tetragonal CoNiSi4 (P4/mmm), under an applied pressure of 3 GPa / CHGNet 0.3.0 (machine-learned potential) / lowest Γ-point phonon frequency excluding acoustic modes (imaginary reported as negative): -127.5 cm-1
trigonal MgZn2O3 (P3m1) / PBE / lowest Γ-point phonon frequency excluding acoustic modes (imaginary reported as negative): 80.10 cm-1
rhombohedral Cu6Hg3As4S12 (R3) / PBEsol / lowest Γ-point phonon frequency excluding acoustic modes (imaginary reported as negative): 37.23 cm-1
tetragonal MnFe (P4/mmm), (100)-plane biaxial strain: -1.5% / PET-OMat-S (machine-learned potential) / lowest Γ-point phonon frequency excluding acoustic modes (imaginary reported as negative): 194.7 cm-1
hexagonal MoNbN2 (P-6m2) / SevenNet-l3i5 (machine-learned potential) / lowest Γ-point phonon frequency excluding acoustic modes (imaginary reported as negative): 113.8 cm-1
Heusler Ni2MnSn (Fm-3m) / PBE / lowest Γ-point phonon frequency excluding acoustic modes (imaginary reported as negative): 130.9 cm-1
tetragonal ordered Ge2.5Si0.5N4 (I-4), shear strain of +6.75% between the [100] and [001] directions / PBE / lowest Γ-point phonon frequency excluding acoustic modes (imaginary reported as negative): 149.6 cm-1 / ε∞ (isotropic average): 5.757 / isotropically averaged refractive index n(λ → ∞): 2.400
tetragonal ordered PbHf0.5Ti0.5O3 (I4mm), under an applied pressure of 2.5 GPa / PBEsol / lowest Γ-point phonon frequency excluding acoustic modes (imaginary reported as negative): -43.83 cm-1 / ε∞ (isotropic average): 6.952 / isotropically averaged refractive index n(λ → ∞): 2.637 / signed birefringence (nε − nω): -0.055
monoclinic HgZrTa2O8 (Cm) / SevenNet-0+D3(BJ) (machine-learned potential) / lowest Γ-point phonon frequency excluding acoustic modes (imaginary reported as negative): 28.38 cm-1
NbMoSi4 (Cmme) / PET-OMAD-S (machine-learned potential) / lowest Γ-point phonon frequency excluding acoustic modes (imaginary reported as negative): 133.6 cm-1
tetragonal TaAs (I41md), (001)-plane biaxial strain: -0.75% / SevenNet-0+D3(BJ) (machine-learned potential) / lowest Γ-point phonon frequency excluding acoustic modes (imaginary reported as negative): 84.50 cm-1
LiLaIn6 (P4/mmm), +3% uniaxial strain along [110], other dimensions held / MACE-MPA-0 (machine-learned potential) / lowest Γ-point phonon frequency excluding acoustic modes (imaginary reported as negative): 42.27 cm-1
trigonal BaSi2 (P-3m1), shear strain of +4.5% between the [11-20] and [0001] directions / r2SCAN / lowest Γ-point phonon frequency excluding acoustic modes (imaginary reported as negative): 121.2 cm-1
tetragonal ThSb2 (P4/nmm), (110)-plane biaxial strain: -0.75% / PBEsol / lowest Γ-point phonon frequency excluding acoustic modes (imaginary reported as negative): 48.51 cm-1
Rb2PtS2 (Immm) / PBE / lowest Γ-point phonon frequency excluding acoustic modes (imaginary reported as negative): 53.39 cm-1 / ε∞ (isotropic average): 5.291 / isotropically averaged refractive index n(λ → ∞): 2.300
hexagonal TaNb5C6 (P-6m2) / PET-OMAD-S (machine-learned potential) / lowest Γ-point phonon frequency excluding acoustic modes (imaginary reported as negative): 54.46 cm-1